Simulation summary

chemisorbed oxygen on Mo(110); r2SCAN (VASP); E_ads(O) at 1/4 ML -4.31 eV; oxygen adsorption energy for the coverage step from 1/4 to 1/2 ML -4.13 eV; differential O adsorption energy from 1/2 to 1 ML -3.51 eV; work function shift at 1/4 ML coverage 0.095 eV
oxygen chemisorbed on a one-atom-thick vanadium overlayer on osmium on the (0001) face of ruthenium at -3 percent strain; r2SCAN (VASP); E_ads(O) at 1/4 ML -5.84 eV; oxygen adsorption energy for the coverage step from 1/4 to 1/2 ML -5.03 eV; differential O adsorption energy from 1/2 to 1 ML -3.86 eV; ν_⊥(O) at 1/4 ML 539 cm^-1
O/Hf(0001) system at an applied strain of -2%; PET-MAD (a learned potential); E_ads(O) at 1/4 ML -7.29 eV; oxygen adsorption energy for the coverage step from 1/4 to 1/2 ML -6.92 eV; differential O adsorption energy from 1/2 to 1 ML -6.45 eV; ν_⊥(O) at 1/4 ML 478 cm^-1
atomic oxygen on the Al monolayer supported on Ti(0001) at a strain of -1.4%; r2SCAN (VASP); E_ads(O) at 1/4 ML -4.75 eV; oxygen adsorption energy for the coverage step from 1/4 to 1/2 ML -4.98 eV; differential O adsorption energy from 1/2 to 1 ML -5.70 eV; work function shift at 1/4 ML coverage -0.18 eV; ν_⊥(O) at 1/4 ML 326 cm^-1